* 2H-MoS2: PBEsol calculated widest gap near the Fermi level 0.744 eV, calculated gap between filled and empty levels 0.744 eV